r2SCAN with HSE06 band edges gives an In dopant on a Ga site (In(Ga)) in CuAu-ordered Ga0.5Al0.5As (No. 115) (chemically ordered alloy, growth conditions giving the lowest formation energy, Δμ(In) = -0.78 eV, Δμ(Ga) = -0.9 eV with respect to elemental In and Ga) (remark: not checked against measurements) a formation energy with Fermi level at valence band top (charge 0) of 0.11 eV and a formation energy with Fermi level in mid gap of 0.11 eV.
PBE0-D3(BJ) gives the gas-phase reaction Hf(MeCp)(OiPr)3 → Hf(MeCp)H(OiPr)2 + Me2CO (remark: not checked against measurements; the saddle lies below the separated products) an activation enthalpy at 298 K (one step) of 195.6 kJ/mol and an activation entropy at 298 K and 1 bar (one step) of -19 J/(mol K).